Calculated properties

Crystal; Symmetry; Theory; Remark; Result; expt.
La3AlCrS7; P63; DFT (r2SCAN); -; "maximum on-site magnetic moment 3.36 μ_B; μ0M 0.00 T; energy change from FM to the most stable non-FM ordering -10 meV per magnetic atom"; -
CoCuAl3; P4/nmm; DFT (r2SCAN); -; "maximum on-site magnetic moment 0.58 μ_B; μ0M 0.00 T; magnitude of the spin polarisation of the Fermi-level density of states 0.00 %; energy change from FM to the most stable non-FM ordering -6 meV per magnetic atom"; -
NbF₄; No. 139; optB86b-vdW; -; "maximum on-site magnetic moment 0.36 μ_B; μ0M 0.00 T; energy change from FM to the most stable non-FM ordering -84 meV per magnetic atom"; -
cubic Laves phase LuCo2; Fd-3m; DFT (r2SCAN); -; "maximum on-site magnetic moment 1.51 μ_B; μ0M 0.58 T; magnitude of the spin polarisation of the Fermi-level density of states 70 %; energy change from FM to the most stable non-FM ordering 62 meV per magnetic atom"; -
Nb₂Cr₂C₃; No. 12; DFT (r2SCAN); -; "maximum on-site magnetic moment 1.20 μ_B; μ0M 0.00 T; magnitude of the spin polarisation of the Fermi-level density of states 0.00 %; energy change from FM to the most stable non-FM ordering -45 meV per magnetic atom"; -
RbMnHfF₇; No. 63; r2SCAN+U; the magnetic order is undecided; "maximum on-site magnetic moment 4.31 μ_B; μ0M 0.00 T; energy change from FM to the most stable non-FM ordering 0.0 meV per magnetic atom"; -
tau-MnAl; -; DFT (r2SCAN); -; "maximum on-site magnetic moment 3.17 μ_B; μ0M 0.00 T; magnitude of the spin polarisation of the Fermi-level density of states 0.00 %; energy change from FM to the most stable non-FM ordering -47 meV per magnetic atom"; "MnAl (phase not stated): saturation magnetisation = 0.704 T; MnAl (τ, P4/mmm): ordered moment = 1.94 μB (for Mn)"
NaYVWO₆; No. 4; r2SCAN+U; -; "maximum on-site magnetic moment 1.51 μ_B; μ0M 0.00 T; energy change from FM to the most stable non-FM ordering -1.2 meV per magnetic atom"; -
AgUS₃; No. 161; DFT (r2SCAN); -; "maximum on-site magnetic moment 1.26 μ_B; μ0M 0.00 T; energy change from FM to the most stable non-FM ordering -9 meV per magnetic atom"; -
CuFeSeS; No. 25; DFT (r2SCAN); -; "maximum on-site magnetic moment 3.38 μ_B; μ0M 0.00 T; energy change from FM to the most stable non-FM ordering -387 meV per magnetic atom"; -
Fe₅Co₂; No. 166; DFT (r2SCAN); -; "maximum on-site magnetic moment 3.00 μ_B; μ0M 2.50 T; magnitude of the spin polarisation of the Fermi-level density of states 6 %; energy change from FM to the most stable non-FM ordering 200 meV per magnetic atom"; -
Fe₃Pt; No. 225; DFT (r2SCAN); -; "maximum on-site magnetic moment 3.15 μ_B; μ0M 2.11 T; magnitude of the spin polarisation of the Fermi-level density of states 53 %; energy change from FM to the most stable non-FM ordering 191 meV per magnetic atom"; "Fe3Pt (Cu3Au (L1_2) type, ordered, Pm-3m): saturation moment per atom = 2.2 μB (extrapolated to 0 K, magnetization); Fe3Pt (Cu3Au type, Pm-3m): ordered moment = 2.7 μB (for Fe, 4.2 K, atomically ordered)"
TiCo4BeGa2; P4/mmm; DFT (r2SCAN); -; "maximum on-site magnetic moment 0.86 μ_B; μ0M 0.00 T; magnitude of the spin polarisation of the Fermi-level density of states 0.00 %; energy change from FM to the most stable non-FM ordering -37 meV per magnetic atom"; -
Bi₇Mo₇O₃₀; No. 146; r2SCAN+U; the magnetic order is undecided; "maximum on-site magnetic moment 1.74 μ_B; μ0M 0.06 T; energy change from FM to the most stable non-FM ordering 0.0 meV per magnetic atom"; -
HfCo8; I4/mmm; DFT (r2SCAN); -; "maximum on-site magnetic moment 1.79 μ_B; μ0M 1.39 T; magnitude of the spin polarisation of the Fermi-level density of states 70 %; energy change from FM to the most stable non-FM ordering 151 meV per magnetic atom"; -
MnFeO₃; No. 73; r2SCAN+U; the magnetic order is undecided; "maximum on-site magnetic moment 3.98 μ_B; μ0M 0.00 T; energy change from FM to the most stable non-FM ordering -71 meV per magnetic atom"; -